{"formula": "Nb₄N₅", "sg": "I4/m, No. 87", "case": "Sc in an interstitial position", "xc": "DFT-r2SCAN", "Δμ_tot of the cell upon incorporation of a single Sc atom [μB]": 0.00}
{"formula": "Ta₃Sb₅O₁₅", "sg": "Pnc2, No. 30", "xc": "DFT-HSE06", "computed Eg (direct) [eV]": 3.12}
{"formula": "CaMg4Zn2", "sg": "Cmmm", "xc": "r²SCAN+rVV10", "elongation of the crystal's equilibrium form": 1.03, "equilibrium crystal shape (ECS) flatness": 1.02, "weighted surface energy of the Wulff shape [J/m²]": 0.853, "energy of formation for a particle 5 nanometres in size [eV/atom]": 0.036, "sphericity of the Wulff shape": 0.93}
{"formula": "AcHf2N3", "sg": "P-3m1", "case": "(0001) surface", "xc": "DFT-r2SCAN", "surface energy per unit area [J/m²]": 1.3}
{"formula": "Mo₄VSi₃(211) surface", "sg": "I4/mcm, No. 140", "xc": "DFT-r2SCAN", "WF [eV]": 4.5}
{"formula": "YO(OH)", "sg": "P21/m", "xc": "DFT-HSE06", "computed Eg (direct) [eV]": 5.84}
{"formula": "CoMnGe(112̄0) surface", "sg": "P6₃mc, No. 186", "xc": "DFT-r2SCAN", "remark": "perhaps lowered by a distortion", "surface energy per unit area [J/m²]": 1.6}
{"formula": "Zn₁₅Mg₂Ce₂", "sg": "R3̄m, No. 166", "xc": "DFT-r2SCAN", "highest magnetic moment on any atom [μB]": 0.96, "saturation magnetisation μ_0M_s [T]": 0.00, "abs((N_↑ − N_↓)/(N_↑ + N_↓)) at EF [%]": 0.00, "energy of the lowest non-ferromagnetic order relative to the ferromagnetic state [meV per magnetic atom]": -15}
{"formula": "GaInZnO₄(112̄0) surface", "sg": "R3m, No. 160", "xc": "DFT-r2SCAN", "surface energy per unit area [J/m²]": 1.2}
{"formula": "Nb₃BiTe₃", "sg": "P6₃/m, No. 176", "xc": "r²SCAN+rVV10", "formation enthalpy [eV/atom]": -0.4}
{"formula": "MnCeK₂O₄", "sg": "P2/m, No. 10", "xc": "r²SCAN+U", "cell volume per atom [A^3/atom]": 15}
{"formula": "FeGe", "sg": "Pnma, No. 62", "xc": "DFT-r2SCAN", "formation enthalpy [eV/atom]": 0.1}
{"formula": "La₂BaO₄", "sg": "Fd3̄m, No. 227", "xc": "r²SCAN+rVV10", "elongation of the crystal's equilibrium form": 1, "equilibrium crystal shape (ECS) flatness": 1, "weighted surface energy of the Wulff shape [J/m²]": 0.972, "energy of formation for a particle 5 nanometres in size [eV/atom]": -3.290, "sphericity of the Wulff shape": 0.96}
{"formula": "Co₃Ta₂Si(112̄2) surface", "sg": "P6₃/mmc, No. 194", "xc": "DFT-r2SCAN", "surface energy per unit area [J/m²]": 2.8}
{"formula": "Sr2NbN3", "sg": "C2/c", "case": "neutral N vacancy", "xc": "DFT-r2SCAN", "change in net spin moment caused by a single vacancy [μB]": 1}
{"formula": "Sc₂GeTe₄(100) surface", "sg": "C2/m, No. 12", "xc": "DFT-r2SCAN", "surface energy per unit area [J/m²]": 0.1}